First-principles data

crystal & symmetry & functional & ΔEf [eV/atom] \\
\hline
lanthanum bismuth oxide (La2BiO2) & I4/mmm, no. 139 & DFT-r2SCAN & -3.0 \\
Pb4Bi2S5Te2 & R-3m, no. 166 & rev-vdW-DF2 & -0.5 \\